Calculated properties

bare Si(100), with buckled dimers (p(2×2)), one impact of a neutral 15 eV Ar atom, incident along the normal, aimed at a point 0.1 Å from the middle of the widest gap between the top atoms, on a line that passes 2.00 Å from Si 1.4 Å below the top and 0.10 Å from Si 2.7 Å below the top, slab at 0 K, depths below the host's highest atom, negative above it; r²SCAN molecular dynamics (remark: one trajectory, not a mean); kinetic energy (KE) of the substrate atoms at a simulation time of 1.3 fs 0.00 eV; kinetic energy (KE) of the substrate atoms at a simulation time of 8.9 fs 0.00 eV; kinetic energy (KE) of the substrate atoms at a simulation time of 16.6 fs 0.00 eV; kinetic energy (KE) of the substrate atoms at a simulation time of 24.4 fs 0.02 eV; kinetic energy (KE) of the substrate atoms at a simulation time of 32.8 fs 0.24 eV; kinetic energy (KE) of the substrate atoms at a simulation time of 46.5 fs 3.18 eV
free sheet of graphene, one impact of a neutral 35 eV Ar atom, normal incidence, aimed 0.1 Å from the center of the widest gap in the top layer, impact parameters 1.32 and 1.36 Å to two top-layer C atoms, slab temperature 0 K, depth measured from the topmost host atom (negative above it); r²SCAN molecular dynamics (remark: one trajectory, not a mean); kinetic energy (KE) of the substrate atoms at a simulation time of 62.7 fs 17.34 eV; kinetic energy (KE) of the substrate atoms at a simulation time of 85.6 fs 17.27 eV; kinetic energy (KE) of the substrate atoms at a simulation time of 108.9 fs 18.38 eV; kinetic energy (KE) of the substrate atoms at a simulation time of 150.5 fs 15.33 eV
adsorbate-free Pt(111), one impact of a neutral 6.8 eV Xe atom, approach at 30° from perpendicular, extrapolated incoming path passing two first-layer Pt atoms at 1.38 and 1.69 Å, target temperature 0 K, depth increasing inward from the highest host atom; r²SCAN molecular dynamics (remark: one trajectory, not a mean); kinetic energy (KE) of the substrate atoms at a simulation time of 376.7 fs 2.28 eV; kinetic energy (KE) of the substrate atoms at a simulation time of 418.7 fs 1.54 eV
adsorbate-free Cu(111), one impact of a neutral 50 eV Ar atom, normal incidence, aimed 0.1 Å from the topmost Cu atom, impact parameters 0.10 Å to top-layer Cu and 1.36 Å to Cu lying 2.1 Å below the top, slab temperature 0 K, depth measured from the topmost host atom (negative above it); r²SCAN molecular dynamics (remark: one trajectory, not a mean); kinetic energy (KE) of the substrate atoms at a simulation time of 0.8 fs 0.00 eV; kinetic energy (KE) of the substrate atoms at a simulation time of 5 fs 0.00 eV; kinetic energy (KE) of the substrate atoms at a simulation time of 9.2 fs 0.00 eV; kinetic energy (KE) of the substrate atoms at a simulation time of 13.4 fs 0.00 eV; kinetic energy (KE) of the substrate atoms at a simulation time of 17.8 fs 0.73 eV; kinetic energy (KE) of the substrate atoms at a simulation time of 20.9 fs 13.77 eV